Calculated properties

β-SiC (110), 12.4 Å slab, dangling bonds saturated with H by PBEsol+D3 -> ionization potential 5.03 eV